According to rev-vdW-DF2 with spin-orbit coupling, an anti-aligned PtS2 bilayer in the AbC AcB registry (+2% in-plane biaxial strain, sites labeled bottom to top, uppercase for anions and lowercase for cations) (remark: not checked against measurements) has an average electrostatic potential at the top-layer atoms relative to the bottom-layer atoms of 100.0 mV. According to rev-vdW-DF2 with spin-orbit coupling, an anti-aligned ZrSe2 bilayer in the AbC AcB registry (-2% in-plane biaxial strain, sites labeled bottom to top, uppercase for anions and lowercase for cations) (remark: not checked against measurements; rough, as the gap is nearly or fully closed) has an average electrostatic potential at the top-layer atoms relative to the bottom-layer atoms of 7.4 mV. At the HSE06 on r2SCAN+rVV10 geometries level, parallel-stacked bilayer InSe in the AbbA BccB configuration (compressive normal stress of 8 GPa across the layers, letters run bottom to top, capital letters denote anions) (remark: not checked against measurements; rough at this method's coarser settings) shows an average electrostatic potential at the top-layer atoms relative to the bottom-layer atoms of 11.2 mV. At the HSE06 on r2SCAN+rVV10 geometries level, an antiparallel bilayer of PtSe2 in AbC AcB stacking (at -2% biaxial strain, sites lettered from the bottom, anions in capitals) (remark: not checked against measurements) shows an average electrostatic potential at the top-layer atoms relative to the bottom-layer atoms of 68.1 mV. According to HSE06 on r2SCAN+rVV10 geometries, an anti-aligned HfS2 bilayer in the AbC AcB registry (+4% in-plane biaxial strain, sites labeled bottom to top, uppercase for anions and lowercase for cations) (remark: not checked against measurements) has an average electrostatic potential at the top-layer atoms relative to the bottom-layer atoms of -12.7 mV. According to HSE06 on r2SCAN+rVV10 geometries, a bilayer of α-In2Se3 (fourfold side down) on α-In2Se3 (fourfold side up) in AcBbA BcCaB stacking (at +2% biaxial strain, sites lettered from the bottom, anions in capitals) (remark: not checked against measurements; a layer's own planes slip at some shifts, so it may keep its form only by symmetry) has an average electrostatic potential at the top-layer atoms relative to the bottom-layer atoms of 12.2 mV. At the HSE06 on r2SCAN+rVV10 geometries level, an antiparallel bilayer of SnS2 in AbC AcB stacking (at -4% biaxial strain, sites lettered from the bottom, anions in capitals) (remark: not checked against measurements) shows an average electrostatic potential at the top-layer atoms relative to the bottom-layer atoms of -1.5 mV. According to rev-vdW-DF2 with spin-orbit coupling, 3R-type bilayer BN with stacking sequence Ab-Bc (-4% in-plane biaxial strain, sites labeled bottom to top, uppercase for anions and lowercase for cations) (remark: not checked against measurements) has an average electrostatic potential at the top-layer atoms relative to the bottom-layer atoms of 107.0 mV.